1. Ga4AlAs5 (space group Imm2), (100) surface, 4.0 Å film: r²SCAN mean distance to the closest neighbouring atom 2.388 Å, height difference between the highest and lowest nuclei in the film 2.479 Å, smallest interatomic separation 2.385 Å
2. Ga5AlAs6 (space group P3m1), neutral Al vacancy, 48-atom cell: LDA (remark: doubtful: the moment doesn't fit the electron count, so bands are partly filled on this k-mesh) total spin magnetic moment of the cell 0.551 Bohr magnetons, maximum local spin moment 0.137 Bohr magnetons